Computed values

W-for-Si substitution at the (112)[1-10] symmetric tilt grain boundary in MoSi2 with the C11b structure, optimal segregation site, A = 0.82 nm² per solute atom by r²SCAN -> distance from the W solute to the nearest Si atom 2.41 angstrom, distance from the W solute to the nearest Mo atom 2.60 angstrom, Bader charge of the W solute 0.31 e, tungsten solute atomic volume from Voronoi analysis 16.1 Å³